Calculated properties

HZO in Pc, magnesium incorporated on the hafnium sublattice adjacent to tungsten incorporated on the hafnium sublattice (MgHf–WHf), polar orthorhombic phase, Hf and Zr in alternate (001) planes, charge -2, spin 1, about C1 symmetry, nucleus: Zr with 7 O at 2.07 to 2.31 Å, 3.4 Å from the atom with the most spin by HSE (remark: not checked against measurements) → C_Q(⁹¹Zr) -20.8 MHz, asymmetry parameter η 0.69
B1 magnesium oxide, zirconium incorporated on the magnesium sublattice (ZrMg), charge 0, spin 1, about D4h symmetry, nucleus: Zr with 6 O at 2.21 to 2.28 Å, part of the defect and with the most spin by PBEsol on HSE06 geometries (remark: not checked against measurements; a mean over unlike nuclei or directions) → C_Q(⁹¹Zr) 17.9 MHz
monoclinic zirconia in P2_1/c, calcium incorporated on the zirconium sublattice adjacent to interstitial hydrogen (Ca_Zr–H_i), charge 0, spin 1/2, about C1 symmetry, nucleus: Zr with 7 O at 2.09 to 2.17 Å, 2.09 Å from the atom with the most spin by r2SCAN on HSE06 geometries (remark: this charge is never the stable one) → C_Q(⁹¹Zr) -36.6 MHz, atomic spin population (Voronoi partitioning) -0.019 electrons
zirconium silicate in I4_1/amd, fluorine incorporated on the oxygen sublattice adjacent to fluorine incorporated on the oxygen sublattice (FO–FO), charge +1, spin 1/2, about C2 symmetry, nucleus: Zr with 6 O at 2.14 to 2.33 Å and 2 F at 2.32 Å, with the most spin by HSE (remark: not checked against measurements; this charge is never the stable one) → C_Q(⁹¹Zr) -30.4 MHz, asymmetry parameter η 0.07
monoclinic hafnium oxide in P2_1/c, titanium incorporated on the hafnium sublattice adjacent to zirconium incorporated on the hafnium sublattice (TiHf–ZrHf), charge +1, spin 1/2, about C1 symmetry, nucleus: Zr with 7 O at 2.03 to 2.24 Å, part of the defect, 2.24 Å from the atom with the most spin by HSE (remark: not checked against measurements) → C_Q(⁹¹Zr) -36.5 MHz, asymmetry parameter η 0.37
C-type yttrium oxide, aluminum incorporated on the yttrium sublattice adjacent to zirconium incorporated on the yttrium sublattice (AlY–ZrY), charge 0, spin 1/2, on the Y site with 6 O at a mean 2.28 Å and the Y site with 6 O at a mean 2.28 Å, about C1 symmetry, nucleus: Zr with 6 O at 2.01 to 2.23 Å, part of the defect, 6.01 Å from the atom with the most spin by DD-PBE0 on HSE06 geometries (remark: not checked against measurements; the sign means little, as η is near 1) → C_Q(⁹¹Zr) 29.9 MHz
wurtzite AlN in P63mc, S on N's site next to Zr on Al's site, charge +1, spin 1/2, about Cs symmetry, nucleus: Zr with 4 N at 2.04 to 2.42 Å and 1 S at 2.44 Å, part of the defect and with the most spin by DD-PBE0 on HSE06 geometries (remark: not checked against measurements) → C_Q(⁹¹Zr) -24.2 MHz
alpha-quartz silica in P3_221, zirconium incorporated on the silicon sublattice adjacent to zirconium incorporated on the silicon sublattice (ZrSi–ZrSi), charge +1, spin 1/2, about C1 symmetry, nucleus: Zr with 4 O at 1.91 to 2.10 Å, part of the defect, 2.1 Å from the atom with the most spin by HSE (remark: the sign means little, as η is near 1) → C_Q(⁹¹Zr) -25.2 MHz, asymmetry parameter η 0.97
alpha-alumina in R-3c, zirconium incorporated on the aluminum sublattice adjacent to zirconium incorporated on the aluminum sublattice (ZrAl–ZrAl), charge -1, spin 1/2, about Ci symmetry, nucleus: Zr with 6 O at 2.07 to 2.23 Å, part of the defect and with the most spin, mean of 2 alike by r2SCAN on HSE06 geometries (remark: not checked against measurements; the sign means little, as η is near 1) → C_Q(⁹¹Zr) 27.3 MHz